Within r2SCAN, a (010)-oriented surface of scandium indium copper oxide ScIn2Cu3O6 in C2/m, No. 12 (thickness t = 14.8 Å) is found to have a VBM depth below vacuum of 4.28 eV.

A 2D slab of GeBiSbTe4 in P2/m, No. 10 (2-layer) was studied in LDA, where its VBM depth below vacuum equals 4.92 eV.